PtAuIn$_{2}$ in P-3m1, No. 164 by r2SCAN -> bulk modulus K 104 GPa
Hf$_{2}$CS MAX phase by r2SCAN -> bulk modulus K 184 GPa
BaCu2Ga in R-3m by r2SCAN -> bulk modulus K 56 GPa
C$_{18}$H$_{32}$CuN$_{2}$O$_{8}$P$_{2}$ in P-1, No. 2 by r²SCAN+rVV10 -> bulk modulus K 21 GPa
TiPdCu in I4mm, No. 107 by r2SCAN -> bulk modulus K 171 GPa
CaW2O6 in C2/m by r²SCAN+U -> bulk modulus K 107 GPa
Mg$_{2}$MnBr$_{6}$ in P-31m, No. 162 by r²SCAN+U+rVV10 -> bulk modulus K 22 GPa
Hf$_{2}$Pd$_{2}$In in P4/mbm, No. 127 by r2SCAN -> bulk modulus K 147 GPa
Ba$_{2}$NiZn in R3m, No. 160 by r²SCAN+rVV10 -> bulk modulus K 18 GPa
Rh$_{2}$Al$_{9}$ in P2$_{1}$/c, No. 14 by r2SCAN -> bulk modulus K 115 GPa
Nb$_{2}$B$_{3}$ in Cmcm, No. 63 by r2SCAN -> bulk modulus K 288 GPa
Ca$_{4}$AgZn in P4/mmm, No. 123 by r2SCAN -> bulk modulus K 27 GPa
Ta$_{3}$W$_{2}$Mo$_{4}$ in P-3m1, No. 164 by r2SCAN -> bulk modulus K 263 GPa
Hf$_{2}$V$_{3}$Ru in R-3m, No. 166 by r2SCAN -> bulk modulus K 186 GPa
YRh$_{2}$Si in Cmcm, No. 63 by r2SCAN -> bulk modulus K 157 GPa
AmOBr in P4/nmm by r2SCAN -> bulk modulus K 30 GPa